DFT results

At the r2SCAN+rVV10 level, a ferroelectric o-phase (Pca21) Hf0.5Zr0.5O2 (111) layer between two grounded Ru (0001) contacts (6 cation planes thick, ordered alloy, hcp Ru strained to fit the film, abrupt single-domain model, polarization counted from cubic fluorite, with Ge in place of all the outermost cations at its top interface, polarized away from the top interface) (remark: not checked against measurements) shows a shift of the top interface's electron barrier from the stoichiometric interface's of 0.68 eV.